First-principles data

tetragonal SrLaF$_{4}$ (P4/mmm, No. 123) by DFT (r2SCAN) => ΔE$_{f}$ -4.0 eV/atom
NiBeP (F-43m) by DFT (r2SCAN) => ΔE$_{f}$ -0.4 eV/atom
tetragonal Ca$_{2}$Co$_{4}$GaP$_{3}$ (P4mm, No. 99) by DFT (r2SCAN) => ΔE$_{f}$ -0.7 eV/atom
monoclinic NaCaVF$_{5}$ (C2/m, No. 12) by r2SCAN+U => ΔE$_{f}$ -3.4 eV/atom
orthorhombic La(CN$_{2}$)F (Cmcm, No. 63) by DFT (r2SCAN) => ΔE$_{f}$ -1.9 eV/atom
hexagonal Ta$_{3}$AlC$_{2}$ (P6$_{3}$/mmc, No. 194) by DFT (r2SCAN) => ΔE$_{f}$ -0.7 eV/atom
hexagonal LaCoN (P6$_{3}$/mmc, No. 194) by DFT (r2SCAN) => ΔE$_{f}$ -0.7 eV/atom
monoclinic Na$_{3}$Co$_{3}$Ge$_{2}$O$_{10}$ (C2/m, No. 12) by DFT (r2SCAN) => ΔE$_{f}$ -1.7 eV/atom
monoclinic MgVO(PO$_{4}$) (C2/c, No. 15) by DFT (PBE) => ΔE$_{f}$ -2.4 eV/atom
hexagonal Sr$_{2}$Zn$_{2}$O(BO$_{3}$)$_{2}$ (P-6, No. 174) by DFT (r2SCAN) => ΔE$_{f}$ -2.5 eV/atom
cubic MgCu$_{2}$Al (Fm-3m, No. 225) by DFT (PBE) => ΔE$_{f}$ -0.2 eV/atom
tetragonal Li$_{2}$ZnSn$_{5}$ (I-42d, No. 122) by DFT (r2SCAN) => ΔE$_{f}$ -0.1 eV/atom